Computed values

Formula & Symmetry & measured & Functional & Remark & Formation energy per atom [eV/atom] \\
\hline
TiTa3C2 & C2/m & - & rVV10 & doubtful: it includes the strain energy of another functional's geometry & -0.60 \\
Co$_{2}$In & P6$_{3}$/mmc & - & optB88-vdW & doubtful: it includes the strain energy of another functional's geometry & 0.40 \\
Mo2SSe3 & Pmn21 & - & SCAN+rVV10 & doubtful: it includes the strain energy of another functional's geometry & -0.66 \\
Hg3ZnSTeSe2 & Amm2 & - & HSE & - & -0.35 \\
CNi$_{3}$ & P6$_{3}$22 & CNi3 (R-3c): formation enthalpy = 38.456 kJ/mol (298 K) & r²SCAN & - & 0.04 \\
In$_{4}$SbSe$_{3}$ & I4/mmm & - & MS-PBEl & doubtful: it includes the strain energy of another functional's geometry & -0.31 \\
CuV$_{7}$ & I4/mmm & - & HSE & - & 0.06 \\
C$_{2}$V$_{2}$Zr & Immm & - & rev-vdW-DF2 & doubtful: it includes the strain energy of another functional's geometry & -0.72 \\
GaMnSi & Pnma & - & r2SCAN+rVV10 & - & -0.12 \\
Ga$_{3}$InN$_{3}$Sb & Cm & - & DFT-LDA & doubtful: it includes the strain energy of another functional's geometry & -0.25 \\
MoPd$_{9}$Ta$_{2}$ & P4/mmm & - & GGA-PBEsol & - & -0.24 \\
O$_{9}$PbTa$_{7}$ & P4/mmm & - & DFT-LDA & doubtful: it includes the strain energy of another functional's geometry & -2.38 \\
SSn & P6$_{3}$mc & SSn (Pnma): formation enthalpy = -100 kJ/mol (298 K) & GGA-PBEsol & - & -0.30 \\
GeNb$_{2}$ & I4/mcm & - & HSE & - & -0.49 \\
Ga2Ge2Te7 & C2/m & - & PET-OMat-S (machine-learned potential) & - & 0.01 \\
RhRuZr$_{4}$ & P4/mmm & - & SCAN & doubtful: it includes the strain energy of another functional's geometry & -0.59 \\
AuBr$_{2}$ClNa$_{2}$Rb$_{2}$ & P2/m & - & PET-OMat-S (machine-learned potential) & - & -1.37 \\
F$_{2}$SeTh & Pmmn & - & SCAN & - & -3.54 \\
FeGa$_{2}$MnNi$_{4}$ & P4/mmm & - & GGA-PBEsol & - & -0.27 \\
In$_{2}$LaMgPd$_{4}$ & R$\bar{3}$m & - & GGA-PBEsol & - & -0.68 \\
Al$_{5}$CoMn$_{4}$ & P4/mmm & - & r²SCAN & doubtful: it includes the strain energy of another functional's geometry & -0.35 \\
HgCd5Se3Te3 & Pm & - & r2SCAN-L & - & -0.52 \\
Sn4PbSi3 & Amm2 & - & HSE & doubtful: it includes the strain energy of another functional's geometry & 0.22 \\
LaNi$_{3}$PdPt & Imma & - & HSE & doubtful: it includes the strain energy of another functional's geometry & -0.44 \\